Calculated properties

Q: What does HSE06 (relaxed in HSE06) give for interstitial molecular N2 in amorphous gallium zinc oxide (Ga:Zn = 2:1) (mean over near-void sites) (remark: a learned potential made the glass; not checked against measurements; a lower hop is often missed; one hop doesn't show how mobile it is)?
A: The lowest barrier for an elementary N2 migration step at charge 0 is 1.41 eV.

Task: estimate the harmonic transition-state theory on r2SCAN+rVV10//rev-vdW-DF2 result for the reaction Ni(tmeda)Cl2* + AlCl3* → Ni(tmeda)Cl* + AlCl4* on Al-terminated NiAl(100) (tmeda: tetramethylethylenediamine) (remark: the same calculation in rev-vdW-DF2 missed its lab check on barriers).
Answer: log10 of the site-normalized forward rate constant in s⁻¹ at unit coverages, 200 °C 9.5, log10 of the site-normalized forward rate constant in s⁻¹ at unit coverages, 300 °C 10.0, log10 of the site-normalized forward rate constant in s⁻¹ at unit coverages, 400 °C 10.4 and log₁₀(k_−1/s⁻¹), reverse step, per site with θ = 1 for each reacting adsorbate, T = 300 °C 11.7

Q: What does one-shot HSE06 on r2SCAN+rVV10 orbitals and geometries give for a freestanding (001)-oriented Hf0.5Zr0.5O2 thin film 6 cation layers thick, cut from the ferroelectric orthorhombic Pca2_1 phase (polar axis c, Hf and Zr in alternate planes, 1×2 cell, with 2 × (OH⁻ added on the positive face and H⁺ added on the negative face), doped with 1 La for Hf and 1 F for O per 53 Å² cell, dopants in the outermost cation layer at the polarization's negative face) (remark: the same calculation in r2SCAN+rVV10 missed its lab check; includes a lasting rearrangement of the host with the dopants in the middle; includes a rearrangement of a face with the dopants in the middle)?
A: The energy change on moving La from the middle of the film to the given site (negative if favorable) is -1.847 eV per La.

Q: What does rev-vdW-DF2 give for an adlayer of vtms on Al/Cu-terminated η2-CuAl(001) (axes b < c < a) (1.48 nm² cell, vtms: vinyltrimethylsilane, SiC5H12)?
A: The φ (coverage 2.7 nm⁻²) is 4.44 eV and the average net Bader charge on each adsorbate at 2.7 nm^-2 is -1.31 e.

Q: What does r2SCAN+rVV10 give for a Fe adatom on Pt(111)?
A: The nearest-neighbour distance to Pt at the saddle point for the most facile hop is 2.33 Å, the elevation above the unadsorbed surface's outermost atom at the activated state of the easiest hop is 1.72 Å, the Bader charge in the transition state (TS) of the easiest hop is 0.82 e and the magnitude of the adatom's Hirshfeld spin moment at the transition state of the lowest-barrier hop is 3.68 μB.

Q: What does ωB97M-V//r2SCAN+rVV10 give for the etch step (*Si)GeF3 + F2(g) → *SiF + GeF4(g) (F2 breaking the last Ge-Si back bond; once the site has reacted with 2 F2; Ge in place of the reacting Si atom) on F-terminated Si(100)-(2×1), one F per dimer atom (surface area of 1.18 nm² per cell) (remark: not checked against measurements)?
A: The adsorption energy before reaction (negative if bound) is -0.12 eV.

Task: estimate the r²SCAN result for a Ga atom (bonded to 5 O; 3.27 Å from the defect) at interstitial H (charge -1; as a hydroxyl; nearest metals Ga at 2.3 Å, Ga at 2.4 Å, In at 2.6 Å, In at 2.8 Å and Ga at 3.0 Å) in amorphous ternary oxide containing indium and gallium in a mole ratio of 2 to 1 (remark: not checked against measurements; a learned potential made the glass; it may ionize in a larger cell; metals trap two of the electrons, and in HSE06 such forms are almost never as stable as charge +1; includes a lasting rearrangement of the glass; without the cell's charged background, about 0.2 eV higher per unit of positive charge; with the core hole its sign may differ).
Answer: initial-state Ga 1s core-level binding energy shift relative to the Ga average in the defect-free film -0.42 eV and initial-state gallium 1s core-electron binding energy minus that of the same atom without the defect -0.24 eV

Task: estimate the ωB97M-V//ωB97X-D3(BJ) result for the reaction of Ta(CH3)3Cl2 with HBr to form Ta(CH3)3BrCl and HCl in the gas phase.
Answer: Eckart κ(T) for the highest transition state at T = 100 °C 1, Eckart κ(T) for the highest transition state at T = 200 °C 1, Eckart κ(T) for the highest transition state at T = 300 °C 1 and Eckart κ(T) for the highest transition state at T = 400 °C 1

Q: What does HSE give for a W–vacancy defect pair (WHf–VO) in ordered Hf0.5Zr0.5O2 [No. 7] (polar orthorhombic phase, Hf and Zr in alternate (001) planes, charge +1, spin 1/2, on the O site with 2 Hf and 2 Zr at a mean 2.19 Å, about C1 symmetry, nucleus: O with 1 W at 2.03 Å, 1 Zr at 2.11 Å and 1 Hf at 2.12 Å, 2.03 Å from the atom with the most spin)?
A: The ¹⁷O principal hyperfine coupling constant (smallest in magnitude) is -2.42 MHz, the ¹⁷O A-tensor eigenvalue of intermediate magnitude is 6.18 MHz, the largest-magnitude principal value of the ¹⁷O hyperfine tensor is 7.50 MHz and the core-polarisation term of the isotropic ¹⁷O HFCC is -0.29 MHz.

Task: estimate the PBEsol on HSE06 geometries result for a Hf–vacancy defect pair (HfAl–VAl) in θ-Al2O3 (charge +1, spin 3/2, on the Al site with 4 O at a mean 1.77 Å and the Al site with 4 O at a mean 1.77 Å, about Cs symmetry, nucleus: Hf with 6 O at 1.98 to 2.16 Å, part of the defect, 3.41 Å from the atom with the most spin) (remark: the ground state is unsure; the isotropic part lacks core polarization).
Answer: ¹⁷⁷Hf isotropic hyperfine parameter a_iso -4.94 MHz and axial part (A∥ − A_iso)/2 of the ¹⁷⁷Hf hyperfine tensor 0.52 MHz

Task: estimate the r2SCAN with semicore states result for an O atom (bonded to 4 Zn at 1.94 to 2.23 Å) in amorphous ternary oxide containing gallium and zinc in a mole ratio of 1 to 5 (quenched sample no. 6, free of defects) (remark: such values missed their lab check; a learned potential made the glass).
Answer: electric quadrupole coupling constant C_Q of the O-17 nucleus -1.52 MHz

Task: estimate the LAK on r2SCAN geometries result for a Zn atom (bonded to 4 O; 3.32 Å from the defect) at interstitial H (charge -1; as a hydroxyl; nearest metals Zn at 2.7 Å, In at 2.7 Å, Zn at 2.8 Å, Zn at 3.1 Å and Zn at 3.1 Å) in amorphous ternary oxide containing indium and zinc in a mole ratio of 1 to 2 (remark: such values missed their lab check; a learned potential made the glass; it may ionize in a larger cell; metals trap two of the electrons, and in HSE06 such forms are almost never as stable as charge +1; includes a lasting rearrangement of the glass; the sign means little, as η is near 1).
Answer: ⁶⁷Zn NQCC (C_Q) -10.6 MHz

Q: What does r2SCAN on r2SCAN+rVV10 geometries give for 2H-MoTe2 (P63/mmc) with 6.25% of the Te atoms replaced by As (1.6×10²¹ cm⁻³) (non-SOC calculation, bulk layered phase, ordered array of charge-neutral dopants, undoped lattice constants from r2SCAN+rVV10) (remark: not checked against measurements; its carriers are neither clearly free nor bound)?
A: The energy of the conduction valley at K relative to the band edge in the undoped host is 0.139 eV, the doping-induced change in the separation of the K conduction valley from the CB minimum is -0.066 eV and the depth of the K hole valley below the top of the valence band in the undoped host is 0.071 eV.

Q: What does rev-vdW-DF2 give for CO2 adsorbed on the Rh(211) surface precovered with 7.5 × 10^14 O atoms/cm² (in-plane cell area 1.07 nm²) (remark: this method missed its lab check on clean surfaces)?
A: The ΔE_ads (negative for stable adsorption) is -0.29 eV.

Task: estimate the optB86b-vdW on r2SCAN geometries result for W in solid solution in NbSi2 [No. 180] (chemical potentials bounded by the elemental phases or spontaneous vacancy formation, competing compounds not considered) (remark: not checked against measurements).
Answer: activation energy for interstitial diffusion at equilibrium under Nb-rich conditions, referenced to the most stable site 5.00 eV and activation energy for interstitial diffusion at equilibrium under Si-rich conditions, referenced to the most stable site 6.60 eV

Q: What does RPBE//r2SCAN+rVV10 give for the reaction Co(HCOO)2* → Co(HCOO)2(g) at the added Co atom (originally bonded to 4 Cl) on CoCl2(10-14) carrying one additional CoCl2 formula unit (surface area of 1.49 nm² per cell) (remark: not checked against measurements; its electronic state is in doubt)?
A: The energy cost of releasing the etch product from the surface into the gas phase is 0.60 eV.